First-principles data

HCl* → Cl* + H* on Si-terminated IrSi(011) (b < a < c setting) with 12.7 F/nm² preadsorbed, 1.57 nm² of surface per periodic cell
functional: RPBE//rev-vdW-DF2
remark: the surface itself rearranges; the layer rearranges into a lower form than its reference; the layer has a lower arrangement that the search missed; counts from the reactant's rearranged layer; the search may have missed a lower arrangement of the layer; may include a further rebuilding of the surface; the layer is metastable; only an estimate, as no saddle converged
energy barrier for the surface reaction from the adsorbed initial state: 0.66 eV

gaseous Sn(OH), name: hydroxotin
functional: G0W0@ωB97X-D3(BJ)//ωB97X-D3(BJ)
remark: not checked against measurements
binding energy of occupied level 1 counted down from the HOMO, degenerate levels counted once: 6.9 eV
binding energy of occupied level 2 counted down from the HOMO, degenerate levels counted once: 10.6 eV
binding energy of occupied level 3 counted down from the HOMO, degenerate levels counted once: 11.1 eV
binding energy of occupied level 4 counted down from the HOMO, degenerate levels counted once: 11.4 eV
binding energy of occupied level 5 counted down from the HOMO, degenerate levels counted once: 13.2 eV
binding energy of occupied level 6 counted down from the HOMO, degenerate levels counted once: 13.8 eV

β-gallium oxide (C2/m, monoclinic), point defect Na_Ga, at the Ga site with 6 O neighbors (average distance 2.00 Å), spin moment 1 μB in the +1 charge state and 0 μB in the 0 charge state
functional: HSE
remark: such values missed their lab check
0 K emission peak width (FWHM) for capture of a CBM electron by the +1 charge state: 0.56 eV

InAs(110) at zero adsorbate coverage, etch step *InCl + Cl2(g) → *InCl-Cl + Cl (on 1 As), where Cl is shared with In (Cl2 splitting its Cl-Cl bond; once the site has reacted with 1 Cl2), simulation cell with a 1.57 nm² cross-section parallel to the surface
functional: r²SCAN+rVV10
remark: not checked against measurements; other bonds change too
overall reaction energy of the same dissociative step from non-interacting reactants to the most stable final state found (which may not be bonded as written): -2.71 eV

hydroxylated α-Al2O3(0001), with 15.3 bridging OH per nm², one impact of a neutral 50 eV Ar atom, incident along the normal, on a line that passes 1.44 Å from H 0.8 Å above the top and 0.95 Å from O at the top, slab at 0 K
functional: r²SCAN+rVV10 on r²SCAN geometries
remark: not checked against measurements; a longer run might end differently; one trajectory, not a mean
permanent energy change of the relaxed substrate and any sputtered or scattered species at rest, referenced to the unbombarded substrate and free projectile: 4.33 eV

(101)-oriented alpha-cristobalite SiO2 with 4.9 Q3 Si-OH surface sites per nm², band of the Si-O stretch of OH bonded to Si (mixed with the motion of the slab's own bonds; the lower in wavenumber of 2 such; one mode per cell) at the reacting site before the step O-HfCl3* + H2O → O-HfCl2(OH)* + HCl (earlier: HfCl4 binds at O-H and loses Cl as HCl), cell covering 1.6 square nanometres
functional: GGA-PBEsol
avg. bond length (stretching bonds): 1.643 angstrom

ferroelectric orthorhombic hafnium oxide, point defect La_Hf, charge 0, spin 1/2, about C1 symmetry, nucleus: Hf with 7 O at 2.02 to 2.25 Å, 2.1 Å from the atom with the most spin, mean of 2 alike
functional: HSE
remark: a lower, rearranged state exists; the electron may be partly the host's own
Voronoi atomic spin population ρ: -0.012 electrons
local s-channel spin population (PAW-sphere projection): -0.001 electrons
d-projected spin magnetization within the atom's PAW sphere: -0.011 electrons

bare anatase TiO2(101), F atom (bonded to Mo, and to Ti of the surface; one of 2 alike) of intact adsorbed MoF6, coverage 0.86 per nm²
functional: PBEsol ΔSCF on r²SCAN+rVV10 geometries
remark: its lab check passed, but had no case like this; at best metastable, as a reacted form is lower
F 1s BE (vs. E_vac of the adsorbate-free surface, one-point calibration to experiment): 690.57 eV